Simulation summary

| Crystal | Symmetry | Theory | Result |
|---|---|---|---|
| BiAgSr | P6₃/mmc, #194 | r2SCAN+rVV10 | formation enthalpy -0.71 eV atom⁻¹ |
| InSr₂F₇(10-2) surface | P2₁/c, #14 | r2SCAN | surface energy γ 0.59 J/m² |
| AsN₉(110) surface | P2₁/c, #14 | r2SCAN+rVV10 | surface energy γ 0.15 J/m² |
| zinc-blende boron phosphide | - | r2SCAN+rVV10 | net magnetization 0.00 μB/atom |
| Sn₃PdSr(112) surface | I4mm, #107 | r2SCAN | surface energy γ 0.60 J/m² |
| TiTa2W2Cu2 | I4/mmm | r2SCAN | mass density 13.81 g/cm3; E_hull (compound itself excluded from the hull) 328 meV atom⁻¹; E_coh per atom 6.12 eV atom⁻¹; electronic density of states at the Fermi level N(E_F) 0.75 per eV per atom |
| WBi₆O₁₂ | R-3, #148 | r2SCAN | compression modulus 67 GPa |
| Cd₂Si₂SbAs₃(11-1) surface | C2, #5 | r2SCAN+rVV10 | surface energy γ 0.70 J/m² |